DFT results

Task: estimate the r²SCAN+rVV10 with HSE06 band edges result for a Cr dopant on a Sb site in Ag3SbSe4 (space group Pmn2_1) (in the growth environment that most promotes this defect).
Answer: energy of defect formation with the Fermi level at the gap centre 1.25 eV

Task: estimate the r²SCAN with HSE06 band edges result for O on F's site in ZnAu2F8 (space group P21/c) (site 4e at 0.07 0.1 0.19, in the growth that favours it most) (remark: further charges may be stable).
Answer: energy of defect formation with the Fermi level at the gap centre 2.02 eV

Q: What does r²SCAN+rVV10 with HSE06 band edges give for Sr on Ag's site in AgMgGaSe3 (space group Cm) (in the growth that favours it most)?
A: The energy of defect formation with the Fermi level at the gap centre is 1.63 eV.

Q: What does r²SCAN+rVV10 with HSE06 band edges give for Se vacancy in Ag2SnSeS2 (space group Cmc21) (in the growth that favours it most) (remark: further charges may be stable)?
A: The energy of defect formation with the Fermi level at the gap centre is 1.57 eV.